First-principles data

1. α-cristobalite SiO2(101) with 4.9 single silanols per nm², band of the antisymmetric deformation of CH3 bonded to O (4 modes per cell) at the reacting site after the step O-Hf(OMe)3* + H2S → O-Hf(OMe)2(SH)* + MeOH (earlier: Hf(OMe)4 monomer binds at O-H and loses OMe as MeOH), 1.6 nm² cell: r2SCAN+rVV10 (remark: such values missed their lab check in r2SCAN+rVV10; the product may have lower forms) ω_harm (intensity-weighted mean) 1487 cm-1, harmonic frequency with H replaced by D 1072 cm-1
2. a-InGaZnO₄ (6.9 OH/nm²), band of the Ga-O stretch of OH bonded to Ga (2 modes per cell) at the reacting site after the step O-GaMe2* + H2O → O-GaMe(OH)* + CH4 (earlier: GaMe3 binds at O-H and loses Me as CH4), 1.2 nm² cell: PBEsol (remark: such values missed their lab check in r2SCAN+rVV10; one small patch, and a learned potential made the glass; the product may have lower forms) ω_harm (intensity-weighted mean) 602 cm-1
3. 4H-SiC, (S_C–Cᵢ) defect complex, 4H polytype, charge +1, C1 symmetry, further mode above the host's phonon bands: the only one, largest on a C with 4 Si as neighbours: r²SCAN ω_harm 1000 cm-1
4. H-terminated Si(100)-(2×1) (one H per dimer atom), band of the skeletal bend at C bonded to two C and O (mixed with the rock of CH3 bonded to C; antisymmetric Ir-O stretch of O bonded to C and Ir; the 2nd highest in wavenumber of 4 such; 6 modes per cell) at the reacting site after the step Si-H* + Ir(acac)3 → Si-Ir(acac)2* + Hacac, 1.2 nm² cell: PBEsol (remark: the product may have lower forms) ω_harm (intensity-weighted mean) 660 cm-1